Simulation summary

formula	system	functional	remark	Ge 2p binding-energy shift from the defect-free crystal in the initial-state approximation (average of 3 atoms 2.6 Å from the defect center) [eV]	initial-state shift in Ge 2p core-electron binding energy (ΔCEBE) from its perfect-crystal value, for a single atom 2.8 Å from the defect center [eV]	Ge 2p binding-energy shift from the defect-free crystal in the initial-state approximation (average of 2 atoms 2.9 Å from the defect center) [eV]	Ge 2p binding-energy shift from the defect-free crystal in the initial-state approximation (average of 2 atoms 3.9 Å from the defect center) [eV]	Ge 2p binding-energy shift from the defect-free crystal in the initial-state approximation (average of 4 atoms 4.1 Å from the defect center) [eV]	Ge 2p binding-energy shift from the defect-free crystal in the initial-state approximation (average of 2 atoms 4.2 Å from the defect center) [eV]
diamond-cubic Ge	N–vacancy pair, defect charge -3, lattice constants taken from experiment	r²SCAN	such values missed their lab check; one k-point can split like atoms by about 0.3 eV	0.04	-1.05	-1.14	-0.40	-0.72	-0.76